1. low-density amorphous InGaZnO$_4$ (5.53 g/cm³), Ga atom (bonded to 5 O; 2.97 Å from the defect) at interstitial H (charge -1; as a hydroxyl; nearest metals Zn at 2.3 Å, Zn at 2.4 Å, Ga at 3.0 Å, In at 3.0 Å and Zn at 3.0 Å): HSE06 on r²SCAN geometries (remark: such values missed their lab check; a learned potential made the glass; metals trap two of the electrons, and in HSE06 such forms are almost never as stable as charge +1; includes a lasting rearrangement of the glass) ⁷¹Ga C_Q -18.5 MHz